{"formula": "Mg₂Mo₃O₈", "sg": "P6₃mc", "case": "temperature: 300, mass of: Mo, mass: 118.7", "xc": "Boltzmann equation in r2SCAN+U, with Mo's mass set to 118.7", "share of the lattice thermal conductivity that is tunnelling between modes at 300 K by the Boltzmann equation in r2SCAN+U, with one element's mass changed [%]": 1.70, "share of the heat-carrying phonons' scattering that is by four-phonon collisions at 300 K by the Boltzmann equation in r2SCAN+U, with one element's mass changed [%]": 1.7, "free path beyond which half of the heat is carried at 300 K by the Boltzmann equation in r2SCAN+U, with one element's mass changed [nm]": 86.5, "lattice thermal conductivity along a at 300 K by the Boltzmann equation in r2SCAN+U, with one element's mass changed [W/(m K)]": 21.96, "lattice thermal conductivity along b at 300 K by the Boltzmann equation in r2SCAN+U, with one element's mass changed [W/(m K)]": 21.96, "lattice thermal conductivity along c at 300 K by the Boltzmann equation in r2SCAN+U, with one element's mass changed [W/(m K)]": 11.34}
{"formula": "Ca₂Ni₃O₈", "sg": "C2/m", "case": "temperature: 300, mass of: Ca, mass: 65.4", "xc": "Boltzmann equation in r2SCAN+U, with Ca's mass set to 65.4", "share of the lattice thermal conductivity that is tunnelling between modes at 300 K by the Boltzmann equation in r2SCAN+U, with one element's mass changed [%]": 1.19, "share of the heat-carrying phonons' scattering that is by four-phonon collisions at 300 K by the Boltzmann equation in r2SCAN+U, with one element's mass changed [%]": 2.5, "free path beyond which half of the heat is carried at 300 K by the Boltzmann equation in r2SCAN+U, with one element's mass changed [nm]": 70.4, "lattice thermal conductivity along a at 300 K by the Boltzmann equation in r2SCAN+U, with one element's mass changed [W/(m K)]": 13.98, "lattice thermal conductivity along b at 300 K by the Boltzmann equation in r2SCAN+U, with one element's mass changed [W/(m K)]": 17.59, "lattice thermal conductivity along c at 300 K by the Boltzmann equation in r2SCAN+U, with one element's mass changed [W/(m K)]": 20.00}
{"formula": "Ca2MgCl6", "sg": "C2/m", "case": "temperature: 300, mass of: Cl, mass: 79.9", "xc": "Boltzmann equation in r2SCAN+U+rVV10, with Cl's mass set to 79.9", "share of the lattice thermal conductivity that is tunnelling between modes at 300 K by the Boltzmann equation in r2SCAN+U, with one element's mass changed [%]": 10.00, "share of the heat-carrying phonons' scattering that is by four-phonon collisions at 300 K by the Boltzmann equation in r2SCAN+U, with one element's mass changed [%]": 18.0, "free path beyond which half of the heat is carried at 300 K by the Boltzmann equation in r2SCAN+U, with one element's mass changed [nm]": 14.0, "lattice thermal conductivity along a at 300 K by the Boltzmann equation in r2SCAN+U, with one element's mass changed [W/(m K)]": 1.31, "lattice thermal conductivity along b at 300 K by the Boltzmann equation in r2SCAN+U, with one element's mass changed [W/(m K)]": 2.18, "lattice thermal conductivity along c at 300 K by the Boltzmann equation in r2SCAN+U, with one element's mass changed [W/(m K)]": 1.25}
{"formula": "GaVO₄", "sg": "Cmcm", "case": "temperature: 300, mass of: Ga, mass: 52.0", "xc": "Boltzmann equation in r2SCAN+U, with Ga's mass set to 52", "share of the lattice thermal conductivity that is tunnelling between modes at 300 K by the Boltzmann equation in r2SCAN+U, with one element's mass changed [%]": 2.76, "share of the heat-carrying phonons' scattering that is by four-phonon collisions at 300 K by the Boltzmann equation in r2SCAN+U, with one element's mass changed [%]": 3.7, "free path beyond which half of the heat is carried at 300 K by the Boltzmann equation in r2SCAN+U, with one element's mass changed [nm]": 47.1, "lattice thermal conductivity along a at 300 K by the Boltzmann equation in r2SCAN+U, with one element's mass changed [W/(m K)]": 16.71, "lattice thermal conductivity along b at 300 K by the Boltzmann equation in r2SCAN+U, with one element's mass changed [W/(m K)]": 12.66, "lattice thermal conductivity along c at 300 K by the Boltzmann equation in r2SCAN+U, with one element's mass changed [W/(m K)]": 11.56}